At the GGA-PBEsol level, ordered Sc₀.₅Ga₀.₅N [#156] (-2% biaxial strain in the (0001) plane) shows a calculated min. direct gap of 2.514 eV.
According to SevenNet-l3i5 (machine-learned potential), HfTi₃CN₃ [#99] (remark: without LO-TO splitting) has a highest-frequency Γ mode without LO–TO splitting of 627 cm^-1.
At the r²SCAN level, Pt7Cu [Fm-3m] shows an enthalpy of formation of -0.09 eV/atom.
According to GGA-PBEsol, β-Sn [I41/amd] (at 6 GPa) has a volume change of -8.272 %.